Calculated properties

When S on O's site next to a vacancy of Hf in monoclinic HfO2 (space group P21/c) (charge -1, spin 1/2, on the O site with 3 Hf at a mean 2.08 Å, about C1 symmetry, nucleus: O with 3 Hf at 2.03 to 2.18 Å, 5.01 Å from the atom with the most spin) is calculated with r²SCAN on HSE06 geometries (remark: this charge is never the stable one; in a test radical the isotropic part was over 25% off the all-electron value), the ¹⁷O A_iso is -3.44 MHz and the ¹⁷O anisotropic hfi parameter (A∥ − a)/2 is -1.87 MHz.
When a F-for-O substitution paired with a F-for-O substitution (F_O–F_O) in alpha-Al2O3 (space group R-3c, no. 167) (charge -1, spin 1/2, about C1 symmetry, nucleus: O with 3 Al at 1.82 to 1.89 Å, 2.45 Å from the atom with the most spin) is calculated with r²SCAN on HSE06 geometries (remark: this charge is never the stable one; in a test radical the isotropic part was over 25% off the all-electron value), the ¹⁷O A_iso is -81.4 MHz and the ¹⁷O anisotropic hfi parameter (A∥ − a)/2 is -6.29 MHz.
When a Ti-for-Zr substitution paired with a Hf-for-Zr substitution (Ti_Zr–Hf_Zr) in monoclinic ZrO2 (space group P2_1/c, no. 14) (charge -2, spin 1, about C1 symmetry, nucleus: O with 2 Zr at 2.11 to 2.20 Å, 1 Hf at 2.12 Å and 1 Ti at 2.31 Å, 2.31 Å from the atom with the most spin) is calculated with PBEsol on HSE06 geometries, the ¹⁷O A_iso is 1.83 MHz, the ¹⁷O anisotropic hfi parameter (A∥ − a)/2 is 0.53 MHz, the ¹⁷O quadrupole coupling constant is -0.96 MHz and the integrated spin magnetization in the atom's Voronoi volume is 0.025 electrons.